Simulation summary

Formula	Symmetry	Method	Total magnetic moment per atom [μB/atom]
NaTl2MnF6	I4/mmm	r2SCAN	0.00